Calculated properties

At the r2SCAN+D3(BJ) level, Bi incorporated on the As sublattice (BiAs) in As2Te3 in P-1, no. 2 (1 out of 18) shows a substitutional energy of -0.47 eV.
At the HSE06 level, ordered In0.5Al0.5Bi (1 1 0) in I-42d, no. 122 (film thickness 4.6 Å) shows a calculated Eg^dir of 1.651 eV.
According to r2SCAN, Cd incorporated on the Ga sublattice (CdGa) (10-fold site) in ScPdGa4 in P21/m, no. 11 (1 out of 16) has a unit-cell parameter a of 4.139 Å, a lattice constant b of 6.629 Å, a c of 7.808 Å, an average distance from the dopant site to its 10 nearest neighbors of 2.915 Å and a per-atom volume change ΔV/V0 of 1.175 %.
According to r2SCAN, Co incorporated on the Al sublattice (CoAl) (next to 3 C) in Al6C3N2 in R-3m, no. 166 (1 out of 18) (remark: doubtful: the moment doesn't fit the electron count, so bands are partly filled on this k-mesh) has a M_tot per cell of 1.625 Bohr magnetons and a largest atomic spin magnetic moment of 1.374 Bohr magnetons.
According to LDA, Pb7Se2Te5 in P-1, no. 2 has a calculated largest gap near EF of 0.561 eV and a calculated highest occupied to lowest unoccupied eigenvalue gap of 0.561 eV.
According to rev-vdW-DF2, Au incorporated on the As sublattice (AuAs) in GeAs2Te4 in R-3m, no. 166 (1 out of 8) has a calculated highest occupied to lowest unoccupied eigenvalue gap of 0.000 eV.
At the HSE06 level, Pb3SeTe2 (0 0 1) in Immm, no. 71 (film thickness 20.1 Å) shows a calculated Eg^dir of 0.777 eV.
According to PBEsol, ordered Cd0.5Mg0.125Zn0.375O in P1, no. 1 has a formation enthalpy of -1.36 eV atom⁻¹.